We ran r2SCAN+rVV10 on SrHgSiS4 (space group I-4) and found that its ρ is 4.49 g/cm³ and its cohesive energy (E_coh) is 3.98 eV/atom.